Computed values

When Sn2Ba3Li3As (space group No. 187) (NM calculation) is calculated with DFT (r2SCAN), the V/N is 30.6 Å³/atom.
We ran DFT (r2SCAN) on U2NaCl6 (space group No. 147) and found that its V/N is 24.4 Å³/atom.
We ran r2SCAN+rVV10 on Zn2P2Se6 (space group No. 162) and found that its V/N is 22.9 Å³/atom.
We ran HSEsol on AlNaSiS4 (space group No. 82) and found that its V/N is 23.2 Å³/atom.